{"formula": "Mn2V3O8", "sg": "C2/m, monoclinic", "xc": "r2SCAN+U", "largest sphere-integrated spin magnetisation [μB]": 4.15}
{"formula": "CaPtF6", "sg": "R-3, rhombohedral", "xc": "r2SCAN meta-GGA", "zz component of the Ca electric-field-gradient tensor in its principal axis system [×10²¹ V/m²]": -0.80, "η of the EFG at Ca": 0.00, "unsigned quadrupole coupling constant (QCC) of Ca [MHz]": 0.789, "highest ν_NQR(Ca) [MHz]": 0.169, "zz component of the F electric-field-gradient tensor in its principal axis system [×10²¹ V/m²]": 21.4, "η of the EFG at F": 0.06}